When CCHCHCHC(C)CHC* dissociation to CCHC(C)CHCHCC* + H* on CN/Ru(0001) with 2.0 CN species/nm² (1.02 nm² cell) is calculated with r2SCAN+rVV10//rev-vdW-DF2 (remark: not checked against measurements), the Δ$_r$E for separately adsorbed species is 0.41 eV.

We ran optB88-vdW//rev-vdW-DF2 on the reaction cyclo[C(CHCH2)CHCHCHCHCH]* → cyclo[C(CHCH)CHCHCHCHCH]* + H* on Mo(110) (remark: not checked against measurements) and found that its Δ$_r$E for separately adsorbed species is -0.23 eV.

We ran RPBE//rev-vdW-DF2 on the CH$_3$C(C)CCH$_3$* ⟶ CH$_3$C(C)CCH$_2$* + H* dissociation on the mixed Ru/Si-terminated (110) facet of RuSi (CsCl type) (remark: not checked against measurements) and found that its Δ$_r$E for separately adsorbed species is 0.55 eV.

When SiCl$_2$OH* → SiCl$_2$* + OH* on the Si-terminated (10$\bar{1}$1) surface of hexagonal MoSi$_2$ is calculated with RPBE//rev-vdW-DF2 (remark: not checked against measurements), the Δ$_r$E for separately adsorbed species is -0.08 eV.

When the reaction PH2* → PH* + H* (decomposition of an adsorbed fragment; the group's H moves to a surface Si atom that is two bonds from its site, and its P atom bonds to a surface Si atom that is two bonds from its site) at the two atoms of one dimer (Si-PH2 and Si-H) on otherwise clean Si(001)-2×1, strained by −3.0% in its plane (2.22 nm² cell) is calculated with RPBE//r2SCAN+rVV10 (remark: not checked against measurements; a bare dimer is flat rather than buckled in some state), the energy of the products relative to the reactants is -0.06 eV and the ΔE$_r$ to the product at the lowest-energy site found is -0.57 eV.

We ran r2SCAN+rVV10//rev-vdW-DF2 on the reaction Al(C2H5)3Cl* + Ti(CH3)Cl2* → Al(C2H5)2Cl* + Ti(C2H5)(CH3)Cl2* on Al-terminated γ-TiAl(110) (remark: this method puts whole depositions too far uphill; the energy of spin polarization is rev-vdW-DF2's; the slab's lower magnetic state isn't used) and found that its Δ$_r$E for separately adsorbed species is -1.00 eV.

We ran r2SCAN+rVV10//rev-vdW-DF2 on the reaction PO* → O* + P* on Al-terminated Al3Ti(110) (remark: not checked against measurements) and found that its Δ$_r$E for separately adsorbed species is -1.80 eV.

We ran HSE06-D3(BJ)//r2SCAN+rVV10 on the reaction O-H* + RuCp2 → O-Ru(C5H5)* + CpH (RuCp2 = bis(cyclopentadienyl)ruthenium) on non-crystalline Ta$_2$O$_5$ with 4.7 surface OH groups per square nanometer (1.27 nm² cell) (remark: not checked against measurements; one patch of a glass that a learned potential made; the slab has a lower form) and found that its reaction energy to the adsorbed products, relative to the separated reactants is -0.12 eV, its reaction energy between isolated reactants and isolated products is 1.21 eV and its desorption energy of the gaseous by-product is 1.33 eV.

We ran optB88-vdW//rev-vdW-DF2 on the splitting of surface-bound CH$_3$N into surface-bound CH$_3$ and one nitrogen adatom on the (001) face of beta-Mo$_2$N terminated by molybdenum and nitrogen (remark: not checked against measurements) and found that its Δ$_r$E for separately adsorbed species is -0.30 eV.

When the dissociation of adsorbed TiBr$_3$ into adsorbed TiBr$_2$ and Br on Si/Ti-terminated C54 TiSi$_2$(131) (a < b < c setting) is calculated with RPBE//rev-vdW-DF2 (remark: this method puts whole depositions too far uphill), the Δ$_r$E for separately adsorbed species is -0.21 eV.

When the elementary step Ir(cyclo[CCHCHCHCH])(CO)$_2$(ads) → Ir(CO)$_2$(ads) + cyclo[CCHCHCHCH](ads) on the Ir(211) surface is calculated with RPBE//rev-vdW-DF2 (remark: this method puts whole depositions too far uphill), the Δ$_r$E for separately adsorbed species is 0.27 eV.

When the reaction MoF6 → MoF5* + F* at a full inhibitor layer of (dimethylamino)trimethylsilane (bound by SiMe3(NMe2) + H* → SiC3H9* + C2H7N; 2.8 per nm²), less one molecule per cell, on non-crystalline SiO$_2$ with 4.1 surface OH groups per square nanometer (1.45 nm² cell) is calculated with optB88-vdW//r2SCAN+rVV10 (remark: not checked against measurements; one patch of a glass that a learned potential made; the slab has a lower form), the reaction energy to the adsorbed products, relative to the separated reactants is -0.74 eV.